| Formula | Space group | Method | E_form [eV per atom] |
|---|---|---|---|
| ordered RuGe0.2Si0.8 | P4/mmm, tetragonal | r²SCAN | -0.56 |
| Sn2Sc8Se3S3 | C2/m, monoclinic | PET-MAD-S 1.6 (machine-learned potential) | -1.61 |